K2HgSnTe4 (I-42m): calculated and measured properties

### Lattice constant c
| source | value | notes |
|---|---|---|
| r2SCAN meta-GGA | 7.424 Å | calculated |
| DFT (PBEsol) | 7.265 Å | calculated |
| lab | 7.358 Å | tetragonal, single crystal |

### Lattice constant a
| source | value | notes |
|---|---|---|
| DFT (PBEsol) | 8.542 Å | calculated |
| r2SCAN meta-GGA | 8.71 Å | calculated |
| lab | 8.58 Å | tetragonal, single crystal |